{"formula": "Al3 Ga1 In3 N7", "sg": "Cm", "xc": "HISS", "calculated largest E_g near the Fermi energy [eV]": 2.884, "calculated energy gap between occupied and unoccupied states [eV]": 2.884}